Computed values

Calculations on triclinic ClF<sub>32</sub>K<sub>15</sub>N<sub>16</sub>O<sub>16</sub> (space group P1) with r2SCANh yield a heat of formation of -1.4 eV/atom.
Calculations on rhombohedral GaMgSbTe (space group R3m) with r2SCAN+rVV10 yield a calculated density of 4.60 g/cm³, a ΔE vs. competing phases of 84 meV atom⁻¹ and a cohesive energy of the solid of 3.07 eV/atom.
With r2SCAN+U, we obtain for hexagonal BaF<sub>5</sub>La (space group P6<sub>3</sub>/mmc) a magnetization M of 0.0 μB/atom.
Calculations on NiAs2O4 (space group P42/mbc) with r2SCAN+U yield a calculated lowest direct bandgap of 3.33 eV.
With G0W0 from r2SCAN, we obtain for ScTaO4 (space group P21/c) a calculated G0W0 band gap of 4.58 eV.
With r2SCAN+rVV10, we obtain for tetragonal AsBeK (space group P4/nmm) a magnetization M of 0.0 μB/atom.
With r2SCAN+U, we obtain for the (001) surface of RhTi23O48 (space group Cm) (on: anion) a ΔE_H* (anion site) of -1.65 eV.
With r2SCAN+rVV10, we obtain for rhombohedral Al<sub>2</sub>Cr<sub>2</sub>Se<sub>5</sub> (space group R-3m) a heat of formation of -0.8 eV/atom.